- bare Ru(0001), MoCl5 adsorbed on a full inhibitor layer of butanal (bound by butanal → C4H7O* + ½ H2; 3.8 per nm²), less one molecule per cell,, 1.57 nm² cell, gas at 10 Pa: transition-state theory on optB88-vdW//r2SCAN+rVV10 (remark: not checked against measurements; the inhibitors move aside, over an unknown barrier; with estimated vibrations) log10 θeq of the intact molecule at 400 °C, neglecting reactions 0.0
- amorphous Si3N4 with 4.3 NH2 and 4.3 NH per nm², methoxo(methyl)bis(methylcyclopentadienyl)hafnium adsorbed on a full inhibitor layer of acetylacetone (enol) (bound by Hacac + NH2* → C5H7O2* + NH3; 3.4 per nm²), less one molecule per cell,, 1.16 nm² cell, gas at 10 Pa: transition-state theory on HSE06-D3(BJ)//r2SCAN+rVV10 (remark: not checked against measurements; one patch of a glass that a learned potential made; the slab has a lower form; with estimated vibrations) log10 θeq of the intact molecule at 250 °C, neglecting reactions -6.7
- clean W(110), ethanol adsorbed, at a gas pressure of 10 Pa, in a 1.13 nm² simulation cell: transition-state theory on optB88-vdW//r2SCAN+rVV10 (remark: not checked against measurements) log10 θeq of the intact molecule at 250 °C, neglecting reactions -3.2
- OH-terminated amorphous SiO2 (4.1 OH nm⁻²), bis(ethylcyclopentadienyl)ruthenium adsorbed on a full inhibitor layer of tris(dimethylamino)(methyl)silane (bound by SiMe(NMe2)3 + H* → SiC5H15N2* + C2H7N; 1.4 per nm²), at a gas pressure of 10 Pa, in a 1.45 nm² simulation cell: transition-state theory on HSE06-D3(BJ)//r2SCAN+rVV10 (remark: not checked against measurements; one patch of a glass that a learned potential made; the slab has a lower form; with estimated vibrations) log10 θeq of the intact molecule at 250 °C, neglecting reactions -6.0